DFT results

crystal  symmetry  case  experiment  method  remark  result
intermetallic PdNi$_{4}$(100)  No. 12  3.6 Å thick film  -  DFT-r2SCAN  -  calculated band gap 0.0 eV
strontium palladium phosphide SrPdP  No. 194  (11-20) slab, 4.1 Å thick film  -  DFT-HSE06  doubtful: it includes the strain energy of another functional's geometry  surface energy 1.0 J/m²
m-HfO$_{2}$(110)  -  10.8 Å thick film  HfO2 (phase not stated): electron affinity = 2.5 eV  r2SCAN+D3(BJ)  -  electron affinity 1.7 eV
strontium tin telluride SrSn$_{2}$Te$_{3}$  No. 12  (010) slab, 13.7 Å thick film  -  DFT-PBEsol  -  ionization potential 4.9 eV
magnesium lanthanum germanide Mg$_{6}$La$_{2}$Ge$_{3}$  -  slab model of the (10-10) surface, ~7 Å thick, indexed on the ordered crystal's axes, outermost Ge replaced by Pb  -  DFT-HSE06  doubtful: this k-mesh is coarse for a metal  work function 3.8 eV
magnesium zirconium oxide Mg$_{2}$ZrO$_{4}$  No. 12  neutral O vacancy (V$_{\mathrm{O}}$) (next to 2 Mg and 2 Zr), pure-element reservoirs, 42-atom supercell  -  DFT-HSE06  -  formation energy 6.5 eV
PbTe  P63/mmc  -  PbTe (Fm-3m): shear modulus = 21.1 GPa (300 K, ultrasonic pulse-echo), Young's modulus = 58 GPa  SevenNet-l3i5 (machine-learned potential)  -  shear modulus (Hill average) 18.86 GPa; Young's modulus (Hill average) 48.51 GPa; elastic constant C11 54.75 GPa; elastic constant C12 29.69 GPa; elastic constant C13 29.10 GPa; elastic constant C33 54.29 GPa
intermetallic VMoMn$_{4}$  No. 216  neutral vanadium-on-Mo antisite, supercell size: 24 atoms  -  DFT-r2SCAN  -  mean outward shift of the defect site's first shell of neighbours -0.016 Å; largest shift of a host atom 0.018 Å
Ti3C2O  C2/m  (010) surface, 4.5 Å film  -  DFT-PBEsol  -  surface energy 2.8 J/m²
yttrium rhodium aluminum germanide Y$_{2}$RhAl$_{4}$Ge$_{2}$  No. 139  (100) slab, 4.2 Å thick film  -  N12  -  work function 3.6 eV
La2ScGe2  P4/mbm  (100) surface, 11.2 Å film  -  DFT-PBEsol  -  work function 2.6 eV
calcium platinum nitride CaPtN  No. 131  neutral native N interstitial (N$_{\mathrm{i}}$), supercell size: 24 atoms  -  DFT-PBEsol  -  density of states within about 0.4 eV of the Fermi level 0.330 states/eV per atom
Ni$_{6}$SnTeSe(100)  No. 107  5.6 Å thick film  -  DFT-HSE06  doubtful: the cells may differ in a second way, such as a distortion that only some of them made, so their differences needn't come from the stated change  work function 4.8 eV
alpha-CuSr<sub>2</sub>B<sub>2</sub>O<sub>6</sub>  -  neutral copper on the strontium site (Cu<sub>Sr</sub>), 44-atom simulation cell  -  mBEEF  doubtful  net spin moment of the cell 3 μB; largest spin moment on one atom 0.657 μB
Mg$_{3}$Cd$_{3}$Se$_{4}$Te$_{2}$  No. 1  neutral Mg vacancy (V$_{\mathrm{Mg}}$) (site 1 of 3), pure-element reservoirs, 24-atom supercell  -  DFT-r2SCAN  -  formation energy 4.9 eV
intermetallic ZrTi$_{4}$Ir  No. 12  -  -  DFT (LDA)  doubtful: it includes the strain energy of another functional's geometry  formation energy -0.4 eV per atom